Calculations on GaI3Na2 [#71] with DFT (r2SCAN) yield a static relative permittivity of 17.7.